First-principles data

Task: estimate the r²SCAN result for Ba2F6Zn [I4/mmm].
Answer: bulk modulus 67 GPa

Q: What does r²SCAN give for LiIr3 [Imm2]?
A: The formation energy is -0.20 eV per atom.

Task: estimate the r²SCAN result for Sr2Sb2O7 [Imma].
Answer: shear modulus 89 GPa and Young's modulus 222 GPa

Q: What does r²SCAN give for the (1 3 0) surface plane of Ca2Ge3Pd4 [Cmce]?
A: The surface energy is 1.00 J/m².